DFT results

Calculations on tricarbonyl(1,3-cyclohexadiene)ruthenium adsorbed on amorphous Ta2O5 film surface with an areal OH density of 4.7/nm² (1.27 nm² cell) with transition-state theory on ωB97M-V//r2SCAN+rVV10 (remark: not checked against measurements; one patch of a glass that a learned potential made; the slab has a lower form) yield a molecular desorption activation energy from the local Arrhenius slope at 250 °C of 1.04 eV, a base-10 logarithm of the rate constant for desorption of the intact molecule in s⁻¹ at 150 °C of 5.9, a base-10 logarithm of the rate constant for desorption of the intact molecule in s⁻¹ at 250 °C of 8.3, a base-10 logarithm of the rate constant for desorption of the intact molecule in s⁻¹ at 350 °C of 9.9 and a base-10 logarithm of the rate constant for desorption of the intact molecule in s⁻¹ at 450 °C of 11.0.
With r2SCAN+rVV10, we obtain for a short-circuited SrRuO3/PbTiO3/SrRuO3 (001) capacitor with a tetragonal P4mm film and SrO-terminated electrodes (17 cation planes thick, ending in TiO2, cubic perovskite SrRuO3 strained to fit the film, abrupt single-domain model, with Sn in place of all the outermost cations at its top interface, polarized away from the top interface, at the interface that the polarization points away from) (remark: not checked against measurements) a Sn(film)–Sr(electrode) contacts per unit interface area of 26.6 per nm², a smallest interatomic separation between film-side Sn and electrode-side Sr of 3.47 Å and a mean contact distance between the film's tin and the electrode's strontium atoms of 3.47 Å.
With a collision-limit estimate on ωB97M(2)//PBE0-D3(BJ) with Lindemann falloff, we obtain for the gas-phase reaction Al(N(CH3)2)2Cl → Al(N(CH3)2)2 + Cl (remark: not checked against measurements) an upper bound on the rate constant as log10(k/s⁻¹), 300 °C, 100 Pa N2 of -29.3.
Calculations on a random atom in InGaZnO4 (amorphous, quench rate = 270 K/ps) (defect-free) with r2SCAN ΔSCF (remark: not checked against measurements; a learned potential made the glass) yield an O 1s ⟨ΔEb⟩ over 64 sites (zero at the mean O binding energy of the film without defects) of 0.04 eV, a lowest of 64 site-resolved oxygen 1s binding-energy shifts, with the oxygen mean in the defect-free film taken as zero of -1.09 eV, a highest of 64 site-resolved oxygen 1s binding-energy shifts, with the oxygen mean in the defect-free film taken as zero of 1.15 eV, a 1-standard-deviation spread of the O 1s XPS chemical shift over 64 sites of 0.45 eV, a site-averaged oxygen 1s core-electron binding energy shift (ΔCEBE) for the 3 sites bonded to 2 gallium and 1 zinc atoms, relative to the oxygen mean in the defect-free film of 0.28 eV and an average O 1s chemical shift for oxygen bonded to 3 Ga (4 sites, relative to the mean oxygen binding energy in the defect-free film) of 0.40 eV.
Calculations on Ag16 Ca6 N1 (Im-3m, No. 229) (r2SCAN structure) with LAK + Boltzmann transport with a constant mean free path (remark: not checked against measurements) yield a [ρ(B) − ρ(0)]/ρ(0) (orbital, B ⊥ J, mean of three axes, Bλ = 100 T nm) of 11 %, a [ρ(B) − ρ(0)]/ρ(0) (orbital, B ⊥ J, mean of three axes, Bλ = 1000 T nm) of 130 %, an ordinary (orbital) longitudinal magnetoresistance averaged over three axes at a field–mean-free-path product of 100 T nm of 7.2 % and an ordinary (orbital) longitudinal magnetoresistance averaged over three axes at a field–mean-free-path product of 1000 T nm of 61 %.
With ωB97M(2)//PBE0-D3(BJ), we obtain for the gas-phase reaction [Sc(NMe2)3]2 → 2 Sc(NMe2)3 (remark: not checked against measurements) a Δ_dissH(298 K) of 262.3 kJ/mol.
With a collision-limit estimate on PBE0-D3(BJ), we obtain for the gas-phase reaction [Be(NEtMe)2]2 → 2 Be(NEtMe)2 (remark: not checked against measurements) a common logarithm of an upper bound on the high-pressure-limit rate constant in s⁻¹ at 200 °C of -3.4, a common logarithm of an upper bound on the high-pressure-limit rate constant in s⁻¹ at 300 °C of 0.9 and a common logarithm of an upper bound on the high-pressure-limit rate constant in s⁻¹ at 400 °C of 3.9.
With rev-vdW-DF2, we obtain for SiH2Cl2 on Cp-covered NiSi(111) (mixed Ni/Si termination, initially 1.9 Cp ligands per nm²) (1.54 nm² cell) (remark: this method missed its lab check on clean surfaces; an adsorbed state may be short-lived; the clean surface's cell may differ in width) a change in adsorption energy relative to the clean surface (positive = weaker binding) of -0.06 eV.
Calculations on the 180° domain boundary on (31-40) in wurtzite LiI (an IDB* with a kink every 3½ cells, whose step moves those kinks, at -3% biaxial strain across the polar axis) with GGA-PBEsol (remark: not checked against measurements) yield a domain wall energy density of 34.4 mJ/m², a DW migration barrier (whole wall, one step) of 20.5 mJ/m² and a change in polarization across the domain wall of 49.8 μC cm⁻².
Calculations on the reaction O-H* + MoCl5 → O-MoCl4* + HCl at a full inhibitor layer of butylphosphonic acid (bound by BuPO3H2 + OH* → PC4H10O3* + H2O; 3.4 per nm²), less one molecule per cell, on amorphous SiO2 film surface with an areal OH density of 4.1/nm² (1.45 nm² cell, gas at 10 Pa) with transition-state theory on HSE06-D3(BJ)//r2SCAN+rVV10 (remark: not checked against measurements; from a constrained structure, not a true saddle; one patch of a glass that a learned potential made; the separated products may be too high; the slab has a lower form; with estimated vibrations) yield a log10 of the net rate per site in s⁻¹ at 250 °C, for this reaction in the absence of competing ones of -6.9, a log10 of the net rate per site in s⁻¹ at 400 °C, for this reaction in the absence of competing ones of -2.8 and a log10 of the net rate per site in s⁻¹ at 550 °C, for this reaction in the absence of competing ones of -2.2.
With r2SCAN-D4//PBE0-D3(BJ), we obtain for the gas-phase reaction Si(NH2)4 → Si(NH2)3 + NH2 (remark: not checked against measurements) a bond dissociation enthalpy at 298 K of 445.2 kJ/mol.
Calculations on a-In-Ga-Zn-O (In:Ga:Zn = 1:2:1) containing an H_i defect (171-atom sample no. 2) with r2SCAN meta-GGA (remark: a learned potential made the glass; not checked against measurements; the RPA puts such levels lower in energy) yield a level depth EC − ε(+1/-1) with each charge at its own most stable site (charge -1 limited to the hydride form) of -1.00 eV and an energy separation EC − ET for the +1/-1 transition between the lowest-energy sites of the two charge states of -0.69 eV.
Calculations on the aqueous oxidation of the Si-H bond of SiH(SiH3)2-H (a cluster model of silicon) by H2O2 with H3O⁺ (3 further explicit waters, etchant at 1 mol/L, its parts already together, one-step oxidation) with LC-ωPBE-D3(BJ)/SMD//B3LYP-D4 (remark: this method missed its lab check; the change with temperature is unreliable) yield a log10 k (Eyring, per bond, k in s⁻¹, 80 °C, 1 M preassociated etchant) of -12.8.
Calculations on a slab model of the orthorhombic Pca21 ZrO2 (011) surface (free-standing, 12 cation layers) (polar axis c, with 1 × (F⁻ added on the positive face and O replaced by F on the negative face) per 38 Å² cell) with r2SCAN+rVV10 (remark: not checked against measurements) yield a projection of the mid-slab polar displacement onto its bulk direction, normalized by the bulk magnitude of 104 %, an abs. IP polar displacement, cations vs. anions, film center of 0.206 Å and a u_cation − u_anion at the slab center, projected on the normal pointing to the positive face of 0.220 Å.
With ωB97X-D3(BJ), we obtain for gaseous HCS⁺ (singlet, cation of: thioformyl radical) a harmonic wavenumber of normal mode 1 of 4 in order of increasing frequency of 837 cm-1, a harmonic wavenumber of normal mode 2 of 4 in order of increasing frequency of 838 cm-1, a harmonic wavenumber of normal mode 3 of 4 in order of increasing frequency of 1514 cm-1 and a harmonic wavenumber of normal mode 4 of 4 in order of increasing frequency of 3288 cm-1.
Calculations on tmm adsorbed on Al-terminated RuAl(100) (tmm: trimethylenemethane) with r2SCAN+rVV10//rev-vdW-DF2 (remark: the same calculation in rev-vdW-DF2 missed its lab check) yield a formation energy referenced to gas-phase CH4 and H2 of 3.14 eV.